Y–VO pair (threefold O site) in HfO₂ at Δμ(O) = −3 eV / r²SCAN (Freysoldt) / adiabatic detrapping energy of the first captured electron: 1.70 eV / relaxation energy for the first trapped electron: 1.02 eV